First-principles data

BEEF-vdW gives ordered Sn0.5Ge0.4375Si0.0625 (space group P1) (remark: doubtful) an electronic density of states near the Fermi level (within about 0.4 eV) of 0.120 states/eV per atom.
HSE06 predicts that a cadmium dopant on a silver site (site 1 of 3) in Pt3Ag5 (space group R-3m) (substitution level 1/20) has an electronic density of states near the Fermi level (within about 0.4 eV) of 0.303 states/eV per atom.